Simulation summary

vacant O site near the boundary between non-crystalline Al₂O₃ and non-crystalline In₃GaZn₂O₈, 1.1 Å into the amorphous In3GaZn2O8 from interface 1, at a site bonded to 1 Ga + 1 In + 1 Zn by DFT-r2SCAN (remark: one site in one model; shallow levels aren't counted; a lower structure may be missing) → equilibrium charge state over the entire bandgap of amorphous In₃GaZn₂O₈ 2 e